First-principles data

Ag at the Σ5 (310)[001] symmetric tilt grain boundary in fcc Cu (one solute atom per 0.81 nm²) was studied in r²SCAN (remark: not checked against measurements), where its free surface segregation energy E_seg (bulk Cu substitutional reference, most stable site on either fracture surface, exothermic negative) equals -0.85 eV.